* Al2WO6 (P-31m), at 10 GPa: DFT (PBEsol) (remark: without LO-TO splitting) highest optical phonon frequency at Γ 901 cm-1
* cubic Laves phase HfV2: HSE06 hybrid DFT (remark: without LO-TO splitting) highest optical phonon frequency at Γ 146 cm-1